Computed values

rhombohedral Al4C3 in R-3m by SevenNet-0 (machine-learned potential) -> formation energy from the elements -0.2 eV atom⁻¹ [measured: formation enthalpy = -50 kcal/mol, or -0.31 eV/atom]
monoclinic Bi1 In2 Te4 Y1 in P2/m, monoclinic by DFT-PBEsol -> formation energy from the elements -0.6 eV atom⁻¹
orthorhombic Sc2 Si4 Y1 in Immm, orthorhombic by rev-vdW-DF2 (remark: doubtful: it includes the strain energy of another functional's geometry) -> formation energy from the elements -0.8 eV atom⁻¹
orthorhombic Bi1 O4 P1 in Cmcm, orthorhombic by DFT-r2SCAN -> formation energy from the elements -2.1 eV atom⁻¹ [measured: Bi1 O4 P1 (monoclinic, P21/c): formation enthalpy = -1173 kJ/mol, or -2.026 eV/atom]